Simulation summary

r2SCAN run on trigonal Mg2CdO3 [P-3m1, trigonal] finished: hole mass (in the ab plane) = 2.8 m_e, hole mass (along c) = 1.2 m_e
r2SCAN+rVV10 run on monoclinic C15H18O3 [C2, monoclinic] finished: hole mass (along b) = 2.0 m_e, hole mass (at 13° from a) = 31 m_e
r2SCAN+rVV10 run on trigonal CsGaSbH [P3m1, trigonal] finished: hole mass (in the ab plane) = 0.28 m_e, hole mass (along c) = 15 m_e
r2SCAN+U run on orthorhombic MnO(OH) [Pnma, orthorhombic] finished: hole mass (along b) = 3.1 m_e, hole mass (along a) = 5.3 m_e, hole mass (along c) = 6.3 m_e
r2SCAN+rVV10 run on OsHCl6 [P-1] finished: hole mass (at 9° from [10−1]) = 1.5 m_e, hole mass (at 16° from the normal to the ac plane) = 4.3 m_e, hole mass (at 15° from [101]) = 20 m_e
r2SCAN+rVV10 run on monoclinic C6H3KN2O4 [Cc, monoclinic] finished: hole mass (at 24° from [101]) = 4.2 m_e, hole mass (along b) = 18 m_e
r2SCAN+rVV10 run on monoclinic V2SiTe4 [P21/c, monoclinic] finished: hole mass (at 18° from the normal to the bc plane) = 1.5 m_e, hole mass (along b) = 3.0 m_e, hole mass (at 18° from c) = 3.6 m_e
r2SCAN+rVV10 run on KAgPuSe3 [Cmcm] finished: hole mass (along c) = 0.71 m_e, hole mass (along a) = 4.0 m_e
r2SCAN+rVV10 run on orthorhombic CsSeCN [Pnma, orthorhombic] finished: hole mass (along a) = 1.2 m_e, hole mass (along c) = 8.6 m_e
r2SCAN+rVV10 run on monoclinic Rb2SiSe2S [C2/m, monoclinic] finished: hole mass (along b) = 2.0 m_e, hole mass (at 12° from the normal to the ab plane) = 3.4 m_e, hole mass (at 12° from a) = 9.0 m_e
r2SCAN+rVV10 run on monoclinic Cs2CeAs2O6 [C2/m, monoclinic] finished: hole mass (at 4° from c) = 1.3 m_e, hole mass (along b) = 2.6 m_e, hole mass (at 4° from the normal to the bc plane) = 2.8 m_e
r2SCAN+rVV10 run on POF3 [P-3m1] finished: hole mass (in the ab plane) = 31 m_e
r2SCAN+rVV10 run on orthorhombic BaLaAgSe3 [Cmcm, orthorhombic] finished: hole mass (along a) = 0.73 m_e, hole mass (along b) = 1.1 m_e, hole mass (along c) = 1.3 m_e
r2SCAN+rVV10 run on orthorhombic CsI3 [Pnma, orthorhombic] finished: hole mass (along a) = 1.8 m_e, hole mass (along c) = 4.1 m_e, hole mass (along b) = 5.8 m_e
r2SCAN run on monoclinic Rb3GaF6 [P21/c, monoclinic] finished: hole mass (along b) = 39 m_e
r2SCAN run on monoclinic Cu3InTiSe4 [P21/m, monoclinic] finished: hole mass (along b) = 0.52 m_e, hole mass (along a) = 0.77 m_e, hole mass (normal to the ab plane) = 10 m_e